DFT results

bismuth gallium selenide (BiGaSe) (P3m1) by r²SCAN+rVV10 -> C11 93.1 GPa, C12 37.1 GPa, C13 3.8 GPa, C33 43.8 GPa, C44 4.5 GPa, C14 0.2 GPa
calcium yttrium platinum silicide (CaYPtSi<sub>3</sub>) (Imm2) by r²SCAN -> C44 51.0 GPa, C55 51.9 GPa, C66 57.0 GPa
copper iron aluminum oxide (CuFeAlO<sub>4</sub>) (P2<sub>1</sub>) by r²SCAN+U -> C11 352 GPa, C12 160 GPa, C13 118 GPa, C22 209 GPa, C23 204 GPa, C33 306 GPa
calcium titanium oxide (CaTi<sub>2</sub>O<sub>4</sub>) (Pmmn) by r²SCAN+U -> C11 243 GPa, C12 62.5 GPa, C13 64.4 GPa, C22 226 GPa, C23 75.5 GPa, C33 251 GPa
K<sub>3</sub>AsSe<sub>4</sub> (Pnma) by r²SCAN+rVV10 -> C11 31.7 GPa, C12 16.3 GPa, C13 8.8 GPa, C22 32.0 GPa, C23 9.3 GPa, C33 29.5 GPa
NdPtIn (P-62m) by r²SCAN -> C11 144 GPa, C12 74.8 GPa, C13 89.4 GPa, C33 122 GPa, C44 46.3 GPa
BaCa2Au2 (Cmc21) by r²SCAN -> C11 42.6 GPa, C12 33.1 GPa, C13 22.8 GPa, C22 51.2 GPa, C23 22.3 GPa, C33 32.2 GPa
europium chloride (EuCl<sub>3</sub>) (P2<sub>1</sub>/m) by r²SCAN+rVV10 -> C11 54.4 GPa, C12 34.1 GPa, C13 21.1 GPa, C22 70.6 GPa, C23 31.4 GPa, C33 54.3 GPa
copper magnesium chromium selenide (Cu<sub>3</sub>MgCr<sub>8</sub>Se<sub>16</sub>) (R3m) by r²SCAN -> C11 114 GPa, C12 59.7 GPa, C13 57.8 GPa, C33 117 GPa, C44 26.0 GPa, C14 -1.7 GPa
intermetallic Ba<sub>4</sub>In<sub>3</sub> (R-3) by r²SCAN -> C11 35.0 GPa, C12 18.5 GPa, C13 12.1 GPa, C33 41.9 GPa, C44 10.6 GPa, C14 -3.7 GPa
hafnium chromium antimonide (HfCrSb<sub>4</sub>) (Cm) by r²SCAN -> C44 56.6 GPa, C55 27.2 GPa, C66 35.5 GPa, C15 1.8 GPa, C25 -8.5 GPa, C35 -1.7 GPa
C10H14 (P21/c) by r²SCAN+rVV10 -> C46 0.8 GPa
intermetallic Pd<sub>2</sub>CuZn<sub>9</sub> (P-1) by r²SCAN -> C11 172 GPa, C12 82.3 GPa, C13 85.5 GPa, C22 153 GPa, C23 110 GPa, C33 159 GPa
lithium lead magnesium oxide (Li<sub>2</sub>PbMg<sub>3</sub>O<sub>6</sub>) (C2/m) by r²SCAN -> C46 -16.6 GPa
BaAg2GeSeS3 (P1) by r²SCAN+rVV10 -> C44 18.6 GPa, C55 17.3 GPa, C66 21.1 GPa, C14 -5.1 GPa, C15 7.1 GPa, C16 -9.0 GPa
intermetallic Y<sub>3</sub>IrIn<sub>5</sub> (P-62m) by r²SCAN -> C11 132 GPa, C12 47.1 GPa, C13 53.2 GPa, C33 128 GPa, C44 60.2 GPa
Ni4AlSi3 (R3) by r²SCAN -> C15 3.9 GPa
C12H7ClFN3 (P-1) by r²SCAN+rVV10 -> C45 0.3 GPa, C46 -0.1 GPa, C56 0.2 GPa
ordered Ba<sub>0.5</sub>Ca<sub>0.5</sub>TiO<sub>3</sub> (Amm2) by r²SCAN -> C11 274 GPa, C12 103 GPa, C13 97.8 GPa, C22 253 GPa, C23 79.8 GPa, C33 76.3 GPa
Y2Ni3ZnSi4 (P-4m2) by r²SCAN -> C11 247 GPa, C12 56.7 GPa, C13 105 GPa, C33 214 GPa, C44 90.0 GPa, C66 63.5 GPa
zirconium nickel palladium arsenide (Zr<sub>3</sub>NiPd<sub>3</sub>As<sub>4</sub>) (Pm) by r²SCAN -> C46 0.5 GPa
magnesium nickel tin oxide (MgNiSnO<sub>4</sub>) (Imma) by r²SCAN+U -> C44 96.8 GPa, C55 80.7 GPa, C66 49.6 GPa
sodium copper hafnium selenide (NaCuHfSe<sub>3</sub>) (Pnma) by r²SCAN -> C11 44.9 GPa, C12 15.7 GPa, C13 17.8 GPa, C22 118 GPa, C23 26.0 GPa, C33 103 GPa
Y4C7 (P21/c) by r²SCAN -> C46 13.0 GPa